Compound; Space group; Case; Method; Remark; Result
TeSe; P4/mmm; (110) surface, 8.6 Å film; PW91; -; workfunction 4.46 eV
Mo2S3Se; P21/m; sheet, 1 layer; r2SCAN+D3(BJ); doubtful; electron affinity 4.44 eV